Calculated properties

Calculations on Mg2Pd3Zn4 (C2/m) with PBEsol yield a Debye temperature ΘD from the average sound velocity of 296.3 K.
With SCAN+rVV10, we obtain for MoAl2 (Cmcm, orthorhombic) a density of states within about 0.4 eV of the Fermi energy of 0.276 states/eV per atom.
With PBEsol, we obtain for a neutral Sb vacancy (V_{Sb}) (site 3 of 7) in In4Ga4PSb7 (Pm, monoclinic) (periodic cell with 32 atoms) a calculated energy separation between the highest filled and lowest empty states of 0.000 eV.
With HSE06, we obtain for the (001) surface of V (Pm-3n) (11.2 Å film) (remark: doubtful: it includes the strain energy of another functional's geometry) an E_surf of 2.9 J/m^2. Experimentally, V (bcc, Im-3m) has a mean surface energy of 2.5 J/m².
Calculations on a Hf-on-Sc substitution (Hf_{Sc}) (site 2 of 2) in Sc6GeSe2S3 (C2/m, monoclinic) (1 of 18 replaced) with r2SCAN yield a substitution energy E_sub of 1.4 eV.
With r2SCAN+D4, we obtain for a neutral H interstitial defect (H_{i}) in ordered Rb0.8K0.2I (Immm, orthorhombic) (30-atom host supercell, chemical potentials taken from the elemental phases) (remark: doubtful: it includes the strain energy of another functional's geometry) an E_f of 2.1 eV.
Calculations on a neutral H interstitial defect (H_{i}) in ZrV4Ru5 (P4/mmm, tetragonal) (periodic cell with 40 atoms) with r2SCAN yield a maximum change in position of a host atom of 0.038 angstrom.
Calculations on a neutral C interstitial defect (C_{i}) in Pt9Zn2Sn (P4/mmm, tetragonal) (periodic cell with 24 atoms) with PBEsol yield a density of states within about 0.4 eV of the Fermi energy of 0.523 states/eV per atom.
Calculations on the (100) surface plane of Pb2Sn2SeTe3 (C2/m, monoclinic) (film thickness 21.8 Å) with HSE06 (remark: doubtful: it includes the strain energy of another functional's geometry) yield an E_surf of 0.3 J/m^2.
With HSE06, we obtain for a (110) film of Y4AgAl3 (ca. 10 Å thick, outermost aluminum exchanged for gallium) a work function of 3.3 eV.
Calculations on Pd9In2Sb (P4/mmm, tetragonal) with PBEsol yield a density of states within about 0.4 eV of the Fermi energy of 0.604 states/eV per atom.
Calculations on the (11-20) surface plane of Hf2C (R-3m, rhombohedral) (film thickness 8.1 Å) with LDA (remark: doubtful: the average over energy may be far from the value at the Fermi level itself, and can even change the other way) yield a density of states within about 0.2 eV of the Fermi energy of 0.779 states/eV per atom.